Zr_Al–B_Al in 2H-AlN (charge 0, spin 1/2, about C1 symmetry, nucleus: Zr with 5 N at 2.08 to 2.77 Å, part of the defect and with the most spin) was studied in DFT-HSE06 (remark: hardly checked against measurements for such a metal; much of the isotropic part may be the PAW potential's error; the isotropic part is numerically unsure by about 3 MHz; the orbital term is left out, and may be large; the isotropic part lacks core polarization), where its ⁹¹Zr isotropic hyperfine coupling constant equals 50.8 MHz. Within DD-PBE0 on HSE06 geometries, La on Hf's site next to a vacancy of O in HfZrO4 [Pc] (polar orthorhombic phase, Hf and Zr in alternate (001) planes, charge 0, spin 1/2, on the O site with 2 Hf and 1 Zr at a mean 2.11 Å, about C1 symmetry, nucleus: Zr with 7 O at 2.04 to 2.27 Å, 3.53 Å from the atom with the most spin) (remark: the isotropic part is numerically unsure by about 3 MHz; the isotropic part lacks core polarization) is found to have a ⁹¹Zr isotropic hyperfine coupling constant of -14.4 MHz. N_O–Al_Zr in monoclinic ZrO2 (charge -1, spin 1/2, on the O site with 3 Zr at a mean 2.09 Å, about C1 symmetry, nucleus: Zr with 6 O at 2.05 to 2.31 Å and 1 N at 2.22 Å, 2.22 Å from the atom with the most spin) was studied in DD-PBE0 on HSE06 geometries (remark: this charge is never the stable one; the isotropic part is numerically unsure by about 3 MHz; the isotropic part lacks core polarization), where its ⁹¹Zr isotropic hyperfine coupling constant equals 13.2 MHz. Within DFT-HSE06, P_Si–F_O in zircon (ZrSiO4) (charge -1, spin 1/2, about C1 symmetry, nucleus: Zr with 1 F at 2.10 Å and 7 O at 2.17 to 2.33 Å, 3.47 Å from the atom with the most spin) (remark: hardly checked against measurements for such a metal; this charge is never the stable one; much of the isotropic part may be the PAW potential's error; the isotropic part is numerically unsure by about 3 MHz; the orbital term is left out, and may be large; the isotropic part lacks core polarization) is found to have a ⁹¹Zr isotropic hyperfine coupling constant of 36.6 MHz. Within PBEsol on HSE06 geometries, Zr_Hf–F_O in monoclinic HfO2 [P21/c] (charge 0, spin 1/2, on the O site with 3 Hf at a mean 2.08 Å, about C1 symmetry, nucleus: Zr with 6 O at 2.13 to 2.27 Å and 1 F at 2.22 Å, part of the defect and with the most spin) (remark: hardly checked against measurements for such a metal; much of the isotropic part may be the PAW potential's error; the isotropic part is numerically unsure by about 3 MHz; the orbital term is left out, and may be large; the isotropic part lacks core polarization) is found to have a ⁹¹Zr isotropic hyperfine coupling constant of 64.5 MHz.